According to DFT-PBEsol, La₂ScZn (space group No. 99) has a DOS within ~0.4 eV of E_F of 1.188 states/eV per atom.
According to DFT-PBEsol, neutral antisite Sn on the Au sublattice (Sn_Au) (next to 1 Au, 1 In and 6 Sn) in Au₄In₃Sn₂Sb (space group No. 156) (30-atom cell, from the pure elements) has a ΔE_f of 0.81 eV.
At the r²SCAN+rVV10 level, a neutral Sn vacancy defect (Vac_Sn) (site 1 of 2) in MgSn₃Zn₂O₆ (space group No. 25) (24-atom cell, from the pure elements) (remark: doubtful: it includes the strain energy of another functional's geometry) shows a ΔE_f of 2.49 eV.
According to r²SCAN+D3(BJ), In₄GaAs₄Sb (space group No. 44) has a computed bandgap of 0.00 eV.
According to SCAN, Al substituting for Sn in SnSi9 (space group I-4) (1 in 4) (remark: doubtful: it includes the strain energy of another functional's geometry) has a substitutional energy of 0.32 eV.
According to MACE-MPA-0 (machine-learned potential), Sc₃InBi₂O₄ (space group No. 38) (remark: doubtful: the cell and its end members may not have kept one structure) has a ΔH_mix relative to Sc₂BiO₂ (I4/mmm) and In₂BiO₂ (I4/mmm) of 21.47 meV per atom.
At the hybrid DFT (HSE06) level, TaSiC₂(010) (space group No. 8) (6.5 Å film) shows an ionization energy of 4.19 eV.
According to PET-OMAD-S+D3(BJ) (machine-learned potential), Hg₂SeTe (space group No. 31) has a cell volume per atom of 29.8 A^3/atom.
At the hybrid DFT (HSE06) level, a neutral Ni vacancy defect (Vac_Ni) (site 2 of 4) in TiNi₉Sb₂ (space group No. 123) (48-atom cell, from the pure elements) (remark: doubtful: it includes the strain energy of another functional's geometry) shows a ΔE_f of 0.61 eV.
At the r²SCAN+D3(BJ) level, FeCl3 (space group P1) shows a cell length a of 3.687 Å, a b-axis lattice constant of 6.950 Å and a c-axis length of 9.255 Å.
According to hybrid DFT (HSE06), ScInZnSe₃ (space group No. 11) has an electron band mass of 0.63 m₀.
At the DFT (r2SCAN) level, the (010) surface of B4P2AsSb (space group Cm) (8.4 Å film) shows an ionization energy of 5.43 eV.
At the r²SCAN+rVV10 level, neutral antisite Sc on the Mo sublattice (Sc_Mo) in CaSc₂MoO₆ (space group No. 146) (40-atom cell) shows a M_tot per cell of 5 μB and a largest local spin magnetic moment μ_spin of 1.002 μB.
At the rVV10 level, PtPdTe₂Se₂(010) (space group No. 7) (13.0 Å film) shows a WF of 4.59 eV.
At the DFT (r2SCAN) level, Sr₅Sn₂(001) (space group No. 15) (8.4 Å film) shows an ionization energy of 2.89 eV.
At the HISS level, a sheet of VPt3S2Se6 shows a computed widest gap in the density of states around E_F of 1.458 eV, a computed energy gap between occupied and unoccupied states of 1.458 eV and a largest local spin magnetic moment μ_spin of 1.304 μB.
According to DFT (r2SCAN), a (100) film of SrMgAg (about 8 Å thick (on the ordered crystal's own axes)) (remark: doubtful) has a DOS within ~0.2 eV of E_F of 0.612 states/eV per atom.
At the SevenNet-l3i5 (machine-learned potential) level, IrPdGe₂(100) (space group No. 31) (5.4 Å film) shows an E_surf of 0.89 J m-2.
At the DFT (r2SCAN) level, a neutral Pd-on-In antisite in PdCu4In (space group F-43m) (24-atom cell) shows a DOS within ~0.4 eV of E_F of 0.369 states/eV per atom.
At the hybrid DFT (HSE06) level, Cr₄AlGeC₂(112̄0) (space group No. 187) (4.3 Å film) shows a computed bandgap of 0.00 eV.
According to hybrid DFT (HSE06), the (11-20) surface of TaNb2VN4 (space group P-6m2) (5.8 Å film) (remark: doubtful: this k-mesh is coarse for a metal) has a WF of 4.01 eV.
According to DFT (r2SCAN), neutral N at an interstitial site (Nᵢ) in TiAgAl₂ (space group No. 119) (36-atom cell) has a DOS within ~0.4 eV of E_F of 0.700 states/eV per atom.
At the DFT-PBEsol level, Sn incorporated on the Sb sublattice (Sn_Sb) (site 3 of 3) in Sr₂Pd₃CuSb₄ (space group No. 115) (1 in 16) shows a substitutional energy of 0.34 eV.
At the DFT-PBEsol level, a neutral Zn vacancy defect (Vac_Zn) in Mg₃Y₃Zn₂Al (space group No. 157) (27-atom cell, from the pure elements) shows a ΔE_f of 1.69 eV.
At the DFT-PBEsol level, a neutral N vacancy defect (Vac_N) (site 2 of 4) in In₃AlN₄ (space group No. 31) (32-atom cell) shows a computed widest gap in the density of states around E_F of 0.801 eV and a computed energy gap between occupied and unoccupied states of 0.000 eV.
At the hybrid DFT (HSE06) level, HfAu₂In (space group No. 225) shows a DOS within ~0.4 eV of E_F of 0.253 states/eV per atom.
At the DFT-PBEsol level, the (001) surface of CaCu2In (space group Pmma) (21.5 Å film) shows an E_surf of 0.74 J m-2.
According to vdW-DF2, a film with its surfaces parallel to the (112̄0) planes of IrB (about 14 Å thick, with Rh for the outermost Ir) has a DOS within ~0.2 eV of E_F of 0.474 states/eV per atom.
At the DFT (r2SCAN) level, a neutral Ti-on-Si antisite in TaTi2C2Si (space group P-3m1) (48-atom cell) shows an average outward movement of the atoms coordinating the defect site of 0.076 Å and a maximum change in position of a host atom of 0.098 Å.
According to MEAM (force field), the (100) surface of Pd3Cu7 (space group C2/m) (6.4 Å film) has an E_surf of 1.70 J m-2.
At the HISS level, Ba₂Pd₆GaAl(112̄0) (space group No. 148) (10.0 Å film) shows a computed bandgap of 0.00 eV.
According to hybrid DFT (HSE06), neutral antisite Ca on the Zr sublattice (Ca_Zr) in CaZrF₆ (space group No. 67) (32-atom cell) has a M_tot per cell of 2 μB.